First-principles data

* Y2GaSn (space group P2_1/m): r2SCAN+rVV10 density 5.98 g/cm³, energy above competing phases 7 meV/atom, cohesive energy 4.65 eV/atom, states at Fermi level 0.64 per eV per atom
* KAuHg (space group C2/m): r2SCAN meta-GGA density 8.69 g/cm³, energy above competing phases -3 meV/atom, cohesive energy 1.91 eV/atom, states at Fermi level 0.26 per eV per atom
* Fe4Si (space group I4/m): r2SCAN meta-GGA density 7.19 g/cm³, energy above competing phases 61 meV/atom, cohesive energy 4.79 eV/atom, states at Fermi level 0.47 per eV per atom
* Ta2Mn3Si (space group P6_3/mmc): r2SCAN meta-GGA density 11.39 g/cm³, energy above competing phases -16 meV/atom, cohesive energy 5.39 eV/atom, states at Fermi level 0.74 per eV per atom
* SmMgPd (space group P-62m): r2SCAN meta-GGA density 6.96 g/cm³, energy above competing phases -17 meV/atom, states at Fermi level 0.76 per eV per atom
* C2N2S (space group Cmce): r2SCAN+rVV10 density 1.46 g/cm³, energy above competing phases 674 meV/atom, cohesive energy 4.96 eV/atom
* Nb20Ge14C (space group P-31m): r2SCAN meta-GGA density 8.39 g/cm³, cohesive energy 5.95 eV/atom, states at Fermi level 0.509 per eV per atom
* NaLi2Sb (space group Fm-3m): r2SCAN+rVV10 density 3.38 g/cm³, energy above competing phases -15 meV/atom, cohesive energy 2.49 eV/atom
* SrCaSmBiO6 (space group P-1): r2SCAN+rVV10 density 6.60 g/cm³, energy above competing phases 15 meV/atom
* In2GeTe (space group R-3m): r2SCAN+rVV10 density 6.03 g/cm³, energy above competing phases 141 meV/atom, cohesive energy 3.04 eV/atom, states at Fermi level 0.31 per eV per atom
* Ba3O2 (space group I4_1md): r2SCAN+rVV10 density 4.05 g/cm³, energy above competing phases 85 meV/atom, cohesive energy 4.65 eV/atom, states at Fermi level 0.18 per eV per atom
* V3W4Mo4 (space group C2/m): r2SCAN meta-GGA density 12.74 g/cm³, energy above competing phases 16 meV/atom, cohesive energy 6.31 eV/atom, states at Fermi level 0.44 per eV per atom
* Co15GaB16 (space group Cm): r2SCAN meta-GGA density 7.57 g/cm³, energy above competing phases 66 meV/atom, cohesive energy 5.60 eV/atom, states at Fermi level 0.33 per eV per atom
* InGaS3 (space group P6_1): r2SCAN+rVV10 density 4.00 g/cm³, energy above competing phases 6 meV/atom, cohesive energy 3.78 eV/atom
* Dy2Se2S (space group Immm): r2SCAN+rVV10 density 6.29 g/cm³, energy above competing phases 40 meV/atom
* hexagonal ZnTiO3: r2SCAN+rVV10 density 5.24 g/cm³, energy above competing phases -4 meV/atom, cohesive energy 5.74 eV/atom; vs measured: density 5.12 g/cm³ (298 K)